Computed values

When Si-site Zr in zircon-type HfSiO₄ is calculated with r²SCAN (remark: this charge state isn't settled), the d_NN(Zr–O) at q = -4 is 1.97 Å and the distance of the Zr atom from the lattice site, charge -4 is 0.34 Å.